At the HSE06 hybrid DFT level, the (001) surface of Zr8Au [I4/mmm] (8.4 Å film) shows a density of states within about 0.2 eV of the Fermi level of 0.623 states/eV per atom.
According to r2SCAN meta-GGA, a (110) surface slab of ZrTe (ca. 10 Å thick, outermost tellurium exchanged for selenium) has a work function of 3.67 eV.
According to r2SCAN+SOC, the neutral N vacancy (site 2 of 3) in HfTi₅C₃N₃ [P4mm, no. 99] (supercell of 48 atoms) has a density of states within about 0.4 eV of the Fermi level of 0.305 states/eV per atom.
According to PBEsol+SOC, a neutral Y interstitial in CaY2Te3 [P-3m1] (24-atom cell) has a density of states within about 0.4 eV of the Fermi level of 0.511 states/eV per atom.
At the DFT (PBEsol) level, TiTa₂NbMo₄ [R3̄m, no. 166] shows a lowest optical phonon at the zone centre (negative if imaginary) of 111.5 cm⁻¹.
At the vdW-DF3-opt2 level, Nb₄AlGeC₂ [P6̄m2, no. 187] (remark: doubtful: it includes the strain energy of another functional's geometry) shows a formation energy of -0.59 eV per atom.
At the r2SCAN+SOC level, Hf substituting for Ti (12-fold site) in Ti4Ga2AlGe5 [C2] (1 in 16) (remark: doubtful: it includes the strain energy of another functional's geometry) shows a substitution energy of -0.24 eV.
At the PET-MAD-S 1.6 (machine-learned potential) level, ordered Ga₀.₅Al₀.₅As₀.₂₅Sb₀.₇₅ [Cm, no. 8] shows a formation energy of -0.31 eV per atom.
At the PET-OMat-S (machine-learned potential) level, YZrN₂ [P4/mmm, no. 123] (remark: without LO-TO splitting) shows a highest zone-center phonon frequency of 508 cm⁻¹.
According to PET-OMAD-S (machine-learned potential), the neutral Au vacancy (site 2 of 3) in PdAu₅In₂ [Pbam, no. 55] (relative to the pure elements, supercell of 32 atoms) has a formation energy of 0.22 eV.
According to r2SCAN meta-GGA, a neutral Pt antisite on the Au site in Ca₂PtAu [Amm2, no. 38] (supercell of 24 atoms) has a mean outward shift of the defect site's first shell of neighbours of -0.045 Å and a largest shift of a host atom of 0.075 Å.
At the BLYP level, the (110) surface of Au7Ag2In2 [C2/m] (6.2 Å film) (remark: doubtful: the cells may differ in a second way, such as a distortion that only some of them made, so their differences needn't come from the stated change) shows a density of states within about 0.2 eV of the Fermi level of 0.343 states/eV per atom.
At the SevenNet-0 (machine-learned potential) level, the neutral Hf vacancy in ordered Hf₀.₅Zr₀.₅GeAs [P4mm, no. 99] (relative to the pure elements, supercell of 24 atoms) shows a formation energy of 3.52 eV.
According to r2SCAN meta-GGA, a (110)-oriented surface of MgZr₃Co₂ [P4/mmm, no. 123] (film thickness 8.6 Å) has a net magnetic moment of 0.22 μB per atom.
Measurements on undoped Nb2O5 (phase not stated) find a band gap of 3.48 eV. At the HSE06 hybrid DFT level, Y substituting for Nb in Nb2O5 [C2/m] (1 in 8) shows a calculated widest gap near the Fermi level of 4.551 eV and a calculated gap between filled and empty levels of 4.551 eV.
At the r2SCAN meta-GGA level, W incorporated on the Zr sublattice in Hf₂ZrNbN₄ [P6̄m2, no. 187] (1/4 substitution) shows a density of states within about 0.4 eV of the Fermi level of 0.342 states/eV per atom.